{"compound": "V6IrAu", "space_group": "No. 200", "system": "neutral point defect v(Au), 32-atom supercell, referenced to the pure elements", "method": "PET-OMat-S (machine-learned potential)", "E_f [eV]": 3.10}